GaAlSbAs (I212121, orthorhombic) by r²SCAN+rVV10 -> bulk modulus 65 GPa
Ba4Ce2BiNbO12 (R-3, rhombohedral) by HSE -> calculated band gap with spin-orbit coupling 2.47 eV
(001)-oriented Ag8Al7MoF32 surface (P-1, triclinic) by r²SCAN -> ionization potential 4.27 eV
LiBiO2 (Ibam, orthorhombic) by HSE -> calculated band gap 3.13 eV